Calculated properties

Task: estimate the B2GP-PLYP-D3(BJ)//ωB97X-D3(BJ) result for the gas-phase ion-pair formation e⁻ + AlMe3(OH2) → AlMe2(OH2)⁺ + CH3⁻ + e⁻ (remark: not checked against measurements).
Answer: thermochemical threshold energy at 0 K 8.54 eV

Task: estimate the ωB97M-V//ωB97X-D3(BJ) result for the gas-phase ion-pair formation e⁻ + CF3OCHF2 → CHF2O⁻ + CF3⁺ + e⁻ (parent molecule: difluoromethyl trifluoromethyl ether) (remark: not checked against measurements).
Answer: thermochemical threshold energy at 0 K 9.70 eV

Q: What does ωB97M-V//ωB97X-D3(BJ) give for dissociative electron attachment to gas-phase NbO2Cl yielding NbO2⁻ + Cl (remark: not checked against measurements; spin-contaminated)?
A: The thermochemical threshold energy at 0 K is 3.03 eV.

Task: estimate the ωB97M-V//ωB97X-D3(BJ) result for dissociative electron attachment to gas-phase SbFBr2 yielding SbFBr⁻ + Br (remark: not checked against measurements; a ground state's spin is unsure).
Answer: thermochemical threshold energy at 0 K 1.06 eV

Q: What does r2SCAN-D4//ωB97X-D3(BJ) give for the gas-phase dissociative ionization e⁻ + Hf(MeCp)(NMe2) → Hf(MeCp) + NMe2⁺ + 2 e⁻ (remark: not checked against measurements; a ground state's spin is unsure; the ion is taken intact, though it has a lower isomer)?
A: The thermochemical threshold energy at 0 K is 12.36 eV.

Task: estimate the r2SCAN-D4//ωB97X-D3(BJ) result for the gas-phase ion-pair formation e⁻ + NiCp → Ni⁺ + Cp⁻ + e⁻ (remark: not checked against measurements).
Answer: thermochemical threshold energy at 0 K 9.35 eV

Q: What does r2SCAN-D4//ωB97X-D3(BJ) give for electron-impact ion-pair formation from gas-phase WCl2(OH) yielding WCl2⁺ and OH⁻ (remark: not checked against measurements)?
A: The thermochemical threshold energy at 0 K is 11.15 eV.

Q: What does r2SCAN-D4//ωB97X-D3(BJ) give for the gas-phase DEA pathway from AlCl2(NH3) to Cl plus an AlCl(NH3)⁻ ion consisting of weakly bound subunits (remark: not checked against measurements)?
A: The thermochemical threshold energy at 0 K is 3.99 eV.

Q: What does ωB97M-V//ωB97X-D3(BJ) give for the W⁻ + F channel of DEA to gaseous WF (remark: not checked against measurements)?
A: The thermochemical threshold energy at 0 K is 4.40 eV.

Task: estimate the B2GP-PLYP-D3(BJ)//ωB97X-D3(BJ) result for the gas-phase dissociative electron attachment e⁻ + SiH3(OAc) → SiH3⁻ + OAc (remark: not checked against measurements).
Answer: thermochemical threshold energy at 0 K 3.59 eV

Task: estimate the r2SCAN-D4//ωB97X-D3(BJ) result for the gas-phase EI fragmentation MoBr(CO)2 + e⁻ → [Mo(CO)2]⁺ + Br + 2e⁻ (remark: not checked against measurements; a ground state's spin is unsure).
Answer: thermochemical threshold energy at 0 K 11.07 eV

Task: estimate the r2SCAN-D4//ωB97X-D3(BJ) result for the gas-phase ion-pair formation e⁻ + InH2(OMe) → InH(OMe)⁺ + H⁻ + e⁻ (remark: not checked against measurements).
Answer: thermochemical threshold energy at 0 K 9.22 eV

Task: estimate the r2SCAN-D4//ωB97X-D3(BJ) result for dissociative electron attachment to gas-phase Zr(SiCl3)Cl3 forming SiCl3⁻ and ZrCl3 (remark: not checked against measurements).
Answer: thermochemical threshold energy at 0 K -0.38 eV

Task: estimate the ωB97M-V//ωB97X-D3(BJ) result for dissociative electron attachment to gas-phase SiCl2(OH2) producing SiCl2⁻ and H2O (remark: not checked against measurements).
Answer: thermochemical threshold energy at 0 K -0.60 eV

Task: estimate the B2GP-PLYP-D3(BJ)//ωB97X-D3(BJ) result for the gas-phase dissociative electron attachment e⁻ + CHF2I → CHF2 + I⁻ (remark: not checked against measurements).
Answer: thermochemical threshold energy at 0 K -0.78 eV

Task: estimate the CCSD(T)//ωB97X-D3(BJ) result for the gas-phase EI fragmentation GaHCl + e⁻ → [GaH]⁺ + Cl + 2e⁻ (remark: not checked against measurements).
Answer: thermochemical threshold energy at 0 K 11.33 eV

Task: estimate the ωB97M-V//ωB97X-D3(BJ) result for electron-impact ion-pair formation from gas-phase Si(CF3)Cl2 yielding SiCl2⁺ and CF3⁻ (remark: not checked against measurements).
Answer: thermochemical threshold energy at 0 K 9.41 eV

Task: estimate the CCSD(T)//ωB97X-D3(BJ) result for the RuOCl + Cl⁻ channel of DEA to gaseous RuOCl2 (remark: not checked against measurements; some of this molecule's thresholds have a large triples correction; a ground state's spin is unsure; spin-contaminated).
Answer: thermochemical threshold energy at 0 K 0.08 eV

Task: estimate the r2SCAN-D4//ωB97X-D3(BJ) result for the gas-phase dissociative electron attachment e⁻ + SiF(OMe) → Si(OMe) + F⁻ (remark: not checked against measurements).
Answer: thermochemical threshold energy at 0 K 3.13 eV

Task: estimate the r2SCAN-D4//ωB97X-D3(BJ) result for the gas-phase ion-pair formation e⁻ + Pt(CO)3 → Pt(CO)2⁻ + CO⁺ + e⁻ (remark: not checked against measurements).
Answer: thermochemical threshold energy at 0 K 13.87 eV

Task: estimate the ωB97M-V//ωB97X-D3(BJ) result for the WCl + Cl⁻ channel of DEA to gaseous WCl2 (remark: not checked against measurements; a ground state's spin is unsure).
Answer: thermochemical threshold energy at 0 K 0.97 eV

Q: What does PBE0-D3(BJ)//ωB97X-D3(BJ) give for dissociative electron attachment to gas-phase AlCl(NH2)2 producing AlCl(NH2)⁻ and NH2 (remark: not checked against measurements)?
A: The thermochemical threshold energy at 0 K is 2.77 eV.

Q: What does ωB97M-V//ωB97X-D3(BJ) give for the gas-phase dissociative ionization e⁻ + MoCp(NH2) → Mo(NH2) + Cp⁺ + 2 e⁻ (remark: not checked against measurements; a structure keeps a stray imaginary mode)?
A: The thermochemical threshold energy at 0 K is 12.18 eV.

Q: What does B2GP-PLYP-D3(BJ)//ωB97X-D3(BJ) give for dissociative electron attachment to gas-phase Mg(SiH3)Cl forming SiH3⁻ and MgCl (remark: not checked against measurements)?
A: The thermochemical threshold energy at 0 K is 1.22 eV.

Task: estimate the B2GP-PLYP-D3(BJ)//ωB97X-D3(BJ) result for the gas-phase dissociative ionization e⁻ + AlCl3(NCMe) → AlCl2(NCMe) + Cl⁺ + 2 e⁻ (NCMe: acetonitrile) (remark: not checked against measurements).
Answer: thermochemical threshold energy at 0 K 18.18 eV

Task: estimate the B2GP-PLYP-D3(BJ)//ωB97X-D3(BJ) result for the gas-phase ion-pair formation e⁻ + AlMe(NHMe) → AlMe⁺ + NHMe⁻ + e⁻ (remark: not checked against measurements).
Answer: thermochemical threshold energy at 0 K 10.02 eV

Task: estimate the PBE0-D3(BJ)//ωB97X-D3(BJ) result for the gas-phase dissociative electron attachment e⁻ + C2F5CN → C2F5⁻ + CN (parent molecule: pentafluoropropionitrile) (remark: not checked against measurements).
Answer: thermochemical threshold energy at 0 K 3.12 eV

Q: What does r2SCAN-D4//ωB97X-D3(BJ) give for the gas-phase dissociative ionization e⁻ + InMeBr2 → InMeBr⁺ + Br + 2 e⁻ (remark: not checked against measurements)?
A: The thermochemical threshold energy at 0 K is 10.32 eV.

Task: estimate the PBE0-D3(BJ)//ωB97X-D3(BJ) result for the gas-phase ion-pair formation e⁻ + Hf(MeCp)2Me(OMe) → Hf(MeCp)2Me⁺ + OCH3⁻ + e⁻ (remark: not checked against measurements).
Answer: thermochemical threshold energy at 0 K 8.45 eV

Q: What does PBE0-D3(BJ)//ωB97X-D3(BJ) give for the NiBr + Br⁻ channel of DEA to gaseous NiBr2 (remark: not checked against measurements)?
A: The thermochemical threshold energy at 0 K is 0.02 eV.

Q: What does PBE0-D3(BJ)//ωB97X-D3(BJ) give for the gas-phase dissociative ionization e⁻ + SnMe3(SiH3) → SnMe3 + SiH3⁺ + 2 e⁻ (remark: not checked against measurements)?
A: The thermochemical threshold energy at 0 K is 11.04 eV.

Q: What does B2GP-PLYP-D3(BJ)//ωB97X-D3(BJ) give for the gas-phase dissociative electron attachment e⁻ + Ir(acac)(cod) → Ir(cod)⁻ + acac (acac: acetylacetonato, cod: 1,5-cyclooctadiene) (remark: not checked against measurements)?
A: The thermochemical threshold energy at 0 K is 4.90 eV.